Calculations on cubic TaRuFeZn [F-43m] with SevenNet-l3i5 (machine-learned potential) yield a lowest zone-center optical phonon frequency (negative if imaginary) of 127.6 1/cm.

Calculations on Be2Zn3S4Se [I-4m2] (+3.6% shear strain between [100] and [001]) with DFT (PBEsol) yield a lowest zone-center optical phonon frequency (negative if imaginary) of 71.87 1/cm, a mean clamped-ion dielectric constant of 5.978 and an orientationally averaged refractive index in the long-wavelength limit of 2.445.

Calculations on trigonal NbW3Mo2C3 [P3m1] with PET-MAD-S 1.6 (machine-learned potential) yield a lowest zone-center optical phonon frequency (negative if imaginary) of 51.09 1/cm.

Calculations on orthorhombic Ba2Cd3AuGe4 [C222] with PET-MAD-S 1.6 (machine-learned potential) yield a lowest zone-center optical phonon frequency (negative if imaginary) of 20.94 1/cm.

With GAM, we obtain for tetragonal In2Ga2BAs5 [I-4m2] (+4.5% uniaxial strain along [110], other dimensions held) a lowest zone-center optical phonon frequency (negative if imaginary) of 39.56 1/cm.

With DFT (LDA), we obtain for V3CuN [Pm-3m] a lowest zone-center optical phonon frequency (negative if imaginary) of 174.4 1/cm.

Calculations on hexagonal BaCaOS [P63mc] with SevenNet-l3i5 (machine-learned potential) yield a lowest zone-center optical phonon frequency (negative if imaginary) of 41.84 1/cm.

Calculations on monoclinic HfTi4Mn [C2/m] (-3.6% biaxial strain in the (001) plane) with DFT (r2SCAN) yield a lowest zone-center optical phonon frequency (negative if imaginary) of 107.0 1/cm.

Calculations on cubic Cs2TlIrCl6 [Fm-3m] with DFT (r2SCAN) yield a lowest zone-center optical phonon frequency (negative if imaginary) of 31.93 1/cm.

With DFT (r2SCAN), we obtain for tetragonal Cr2Pt3 [I4/mmm] (remark: doubtful: it relaxed to a cell whose proportions differ from the given one's by over 8%) a lowest zone-center optical phonon frequency (negative if imaginary) of 68.29 1/cm.

With DFT (LDA), we obtain for orthorhombic ZrZnInAl [Pmmm] a lowest zone-center optical phonon frequency (negative if imaginary) of 122.7 1/cm.

With rVV10, we obtain for rhombohedral manganese disulfide [R-3m] (+2.4% biaxial strain in the (0001) plane) a lowest zone-center optical phonon frequency (negative if imaginary) of 240.0 1/cm.

With DFT (r2SCAN), we obtain for corundum vanadium(III) oxide (-1% biaxial strain in the (10-10) plane) (remark: doubtful) a lowest zone-center optical phonon frequency (negative if imaginary) of 33.26 1/cm.

With MACE-MPA-0 (machine-learned potential), we obtain for rhombohedral KSnAs [R3m] a lowest zone-center optical phonon frequency (negative if imaginary) of 79.18 1/cm.

With PET-OMAD-S (machine-learned potential), we obtain for HfMoN2 [P-6] a lowest zone-center optical phonon frequency (negative if imaginary) of 135.4 1/cm.

Calculations on triclinic ordered CsSbS0.5Te1.5 [P1] with DFT (PBEsol) yield a lowest zone-center optical phonon frequency (negative if imaginary) of 22.11 1/cm, a mean clamped-ion dielectric constant of 7.793 and an orientationally averaged refractive index in the long-wavelength limit of 2.792.